* L12 Mn3Sb: r²SCAN μ_0M_s 0.57 T, DOS spin polarization at EF -49 %
* PdAu2Bi2 [#12]: r²SCAN ρλ along the worst axis 19.1 ×10⁻¹⁶ Ω m²
* LaRh2GaSn [#129]: HSE06 calculated energy gap 0.00 eV
* Cr3GeC [#63]: r²SCAN occupation n_2p per C atom 3.3, EF-referenced center of mass of the occupied C 2p partial DOS -4.86 eV
* SrTa2F11 [#72]: r²SCAN occupation n_5d per Ta atom 2.2, EF-referenced center of mass of the occupied Ta 5d partial DOS -8.12 eV, occupation n_2p per F atom 5.6, EF-referenced center of mass of the occupied F 2p partial DOS -7.63 eV
* Y3CoNi8 [#166]: r²SCAN+SOC orbital moment per Co atom (M ∥ c) 0.072 μB, m_orb(Co) for M ∥ a 0.068 μB
* CuV2Te4 [#6]: r²SCAN magnetic moment on the copper atom -0.06 μB
* CdMnSnCl6 [#163]: r²SCAN+U+rVV10 magnitude of ms(Mn) with SOC 4.49 μB
* Mn6CoRh [#123]: r²SCAN ε″ (interband, 0.5 eV) 22, ε″ (interband, 0.75 eV) 17, ε″ (interband, 1 eV) 22, ε″ (interband, 1.25 eV) 35, ε″ (interband, 1.5 eV) 42, ε″ (interband, 2 eV) 33
* Rb3Ce3ZrS8 [R-3m]: r²SCAN+rVV10 nearest-neighbour Zr–S distance 2.61 Å, nearest-neighbour Ce–S distance 2.83 Å, nearest-neighbour Rb–S distance 3.32 Å
* LaNiSn3 [#107]: r²SCAN V/N 24.1 Å3/atom
* ordered Sr0.5Ca0.5WO4 [#119]: r²SCAN conduction-band density-of-states effective mass 1.2 m0, 300 K effective density of conduction-band states NC 3.2e+19 per cm³, ΔE to next CB 0.53 eV, hole mass 6.1 m0, hole density-of-states effective mass 9.2 m0, valence band effective density of states Nv at 300 K 7e+20 per cm³